DFT results

r2SCAN meta-GGA predicts that the rearranged defect that replaces one Al with Cl in orthorhombic ReAl₆ (space group Cmcm) (remark: not checked against measurements) has a formation energy relative to that of off-center Cl on Al's site, at the 8f Al site of -0.46 eV.